First-principles data

Cl at the fcc Cu Σ19(331)[1-10] symmetric tilt grain boundary (area per solute atom of 1.11 nm²) was studied in GGA-PBEsol (remark: only its sign in r2SCAN was checked against measurements), where its Rice-Wang change in the work of separation per solute atom (negative if embrittling) (solute at its most stable site on either fracture surface) equals -2.93 eV.

Within RPBE, sigma-9 (114)[1-10] symmetric tilt grain boundary in bcc Mo containing N (area per solute atom of 0.84 nm²) (remark: only its sign in r2SCAN was checked against measurements) is found to have a Rice-Wang change in the work of separation per solute atom (negative if embrittling) (solute at its most stable site on either fracture surface) of -0.78 eV.

Within GGA-PBEsol, sulfur impurity at the CSL Σ9 (114)[1-10] symmetric tilt boundary in fcc rhodium (area per solute atom of 1.23 nm²) (remark: only its sign in r2SCAN was checked against measurements; the fracture surfaces are metastable) is found to have a Rice-Wang change in the work of separation per solute atom (negative if embrittling) (solute left where the cleavage finds it) of -1.80 eV.